First-principles data

| formula | case | theory | remark | free-surface segregation energy from a substitutional site in bulk Cu (negative if bound) (solute at its most stable site on either fracture surface) [eV] |
|---|---|---|---|---|
| Ti-doped Σ11 (332)[1-10] symmetric tilt grain boundary in fcc Cu | 1 solute atom per 1.20 nm² | DFT (r2SCAN) | not checked against measurements | -0.19 |